Calculated properties

compound	symmetry	case	theory	remark	result
reaction Al(C2H5)2(Cp)* → Al(C2H5)(Cp)* + C2H5* on Al/Sc-terminated Al3Sc(111)	-	-	rev-vdW-DF2	this method puts whole depositions too far uphill	reaction energy with each species adsorbed separately -0.08 eV
gaseous SeMe(iPr)	-	name: isopropyl(methyl)selenium	binary-encounter-Bethe (BEB) theory on Hartree-Fock orbitals with an ωB97M-V threshold	not checked against measurements	total electron ionization (EI) cross-section maximum 15.5 Å²; incident electron energy at maximum ionization cross section 68 eV
SiHMe3 adsorbed on hydroxylated monoclinic HfO2(-111), with 2.3 terminal OH and 2.3 bridging OH per nm²	-	adsorbed without dissociation, 0.76/nm²	RPBE-D3//r2SCAN+rVV10	not checked against measurements	adsorption energy, negative when adsorption is favourable -0.72 eV
CF3COOH adsorbed on the hydroxylated α-Al2O3 (0001) surface (15.3 bridging OH nm⁻²)	-	adsorbed without dissociation, 0.73/nm²	r2SCAN+rVV10	partly dissociated, with a bond stretched by over 18%	net atoms-in-molecules (Bader) charge on the adsorbate -0.13 e; ΔE_vac on adsorption 0.96 eV
gas-phase reaction [Sn(OH)4]2 → 2 Sn(OH)4	-	-	a collision-limit estimate on r2SCAN-D4//PBE0-D3(BJ)	not checked against measurements	upper limit of log10 k∞ (k∞ in s⁻¹) at 200 °C 5.8; upper limit of log10 k∞ (k∞ in s⁻¹) at 300 °C 8.3; upper limit of log10 k∞ (k∞ in s⁻¹) at 400 °C 10.1
additional Bi atom in F-doped silica glass (SiOF) with 7% F	-	charge +1, Fermi level at the gap centre, ⟨lowest-energy site⟩ averaged over the simulation cells	r2SCAN+rVV10 on r2SCAN geometries	not checked against measurements; the glass is a bond-switching model	heat of solution relative to bulk Bi 2.42 eV; solution energy referenced to the isolated Bi atom -0.12 eV
single gas-phase pair of neutral Sn and Tl atoms	-	lowest-energy spin-unrestricted solution found	scalar-relativistic ωB97M-V	unlike r2SCAN's	net number of unpaired spins at a separation of 0.6 Å 3
low-density non-crystalline InGaZnO4 (mass density 5.24 g/cm³)	-	O atom (bonded to 1 In, 1 Ga and 1 Zn at 1.85 to 2.01 Å), pristine, quenched model 6	HSE06 on r2SCAN geometries	such values missed their lab check; a learned potential made the glass	¹⁷O quadrupole coupling C_Q (eQV_zz/h) 5.18 MHz
a-Si3N4 slab terminated by NH2 (4.3 nm⁻²) and NH (4.3 nm⁻²)	-	reaction N-H* + HfCl4 → N-HfCl3* + HCl at a full inhibitor layer of 1,2,4-triazole (bound by triazole + NH2* → C2H2N3* + NH3; 3.4 per nm²), 1.16 nm² surface unit cell	rev-vdW-DF2//r2SCAN+rVV10	not checked against measurements; its edge-sharing tetrahedra may be unusually reactive; one patch of a glass that a learned potential made; the slab has a lower form	apparent activation energy relative to the separated reactants 0.61 eV; activation barrier from the adsorbed state 1.96 eV; ΔE_TS, inhibited minus uninhibited surface, each at its best site 1.68 eV; reaction energy with the products still adsorbed, referenced to the separated reactants 0.09 eV; reaction energy between isolated reactants and isolated products 0.42 eV
wurtzite gallium nitride	P63mc	V_N–V_Ga center, charge +3, spin 3/2, about Cs symmetry, nucleus: N with 3 Ga at 1.93 to 1.94 Å, with the most spin, mean of 3 alike	r2SCAN on HSE06 geometries	a state with opposed spins is lower; the ground state is unsure; in a test radical the isotropic part was over 25% off the all-electron value	¹⁴N isotropic hyperfine coupling constant 19.7 MHz; axial part b of the ¹⁴N hyperfine interaction (A∥ = a_iso + 2b) 12.7 MHz
polar dissociation of an isolated HfCl3I molecule to HfCl2I⁺ and Cl⁻ by electron impact	-	-	r2SCAN-D4//ωB97X-D3(BJ)	not checked against measurements	0 K thermochemical threshold energy 9.27 eV
the gas-phase ligand exchange TaF5 + Al(CH3)2Cl → TaClF4 + Al(CH3)2F	-	-	collision-limit rate theory on r2SCAN-D4//ωB97X-D3(BJ)	not checked against measurements; no saddle was found, and the real rate may be far lower; the pair may be trapped as a complex	log10 of an upper limit on the rate constant (cm³ molecule⁻¹ s⁻¹) at 100 °C in the high-pressure limit -10.3; log10 of an upper limit on the rate constant (cm³ molecule⁻¹ s⁻¹) at 200 °C in the high-pressure limit -10.0; log10 of an upper limit on the rate constant (cm³ molecule⁻¹ s⁻¹) at 300 °C in the high-pressure limit -9.9; log10 of an upper limit on the rate constant (cm³ molecule⁻¹ s⁻¹) at 400 °C in the high-pressure limit -9.8
3C-SiC:Bi (F-43m, 1.56% of C sites, [Bi] = 7.6×10²⁰ cm⁻³)	-	without spin-orbit coupling, periodic arrangement of neutral dopant atoms, undoped bulk r2SCAN cell dimensions	HSE06 on r2SCAN geometries	not checked against measurements	carrier group velocity at the Fermi surface divided by that of the pristine host band, corrected for the array's zone folding 1.04; unfolded spectral weight at the Fermi wave vector k_F 77 %; site-projected band weight on Bi (Fermi surface) 3.9 %; contribution of the replaced host atom to the band at the Fermi surface before doping 0.4 %
removal of the CH3NC(CH3)NCH2 ligand from adsorbed Ir(CH3NC(CH3)NCH2) on Ir(111) to form Ir* + CH3NC(CH3)NCH2*	-	-	RPBE//rev-vdW-DF2	this method puts whole depositions too far uphill	reaction energy with each species adsorbed separately 0.44 eV
orthorhombic lithium lanthanum germanide (Li2La2Ge3)	Cmcm	DFT-r2SCAN optimised structure, a_0 < c_0 < b_0	PBEsol + Boltzmann transport with a constant relaxation time	the same calculation in r2SCAN missed its lab check on Hall coefficients for a constant mean free path; a component's sign depends on the scattering that is assumed; so anisotropic that a polycrystal's value can lie far from the mean	ordinary R_H at 295 K (H ∥ a, low-field limit, negative if electron-like) 0.952 ×10⁻¹⁰ m³/C; weak-field ordinary Hall coefficient at 295 K with the magnetic field along the b axis 25.7 ×10⁻¹⁰ m³/C; ordinary Hall resistivity per unit field ρ_H/B at 295 K for weak B along c (negative for electron-like conduction) 43.7 ×10⁻¹⁰ m³/C; ordinary ⟨R_H⟩ (295 K, B → 0, orientation average) 23.4 ×10⁻¹⁰ m³/C
H diffusing outward at the Si-terminated (112) surface of WSi2 (tetragonal)	-	the most weakly bound atom of an adsorbed layer of 9.7 H atoms/nm² (8 per cell), with the others left on the surface, from its most stable site up to 2.15 Å deep to that on the surface, no tunneling	rev-vdW-DF2 + harmonic transition-state theory	not checked against measurements	lg(k/s⁻¹) at 200 °C 8.5; lg(k/s⁻¹) at 300 °C 9.3; lg(k/s⁻¹) at 400 °C 9.9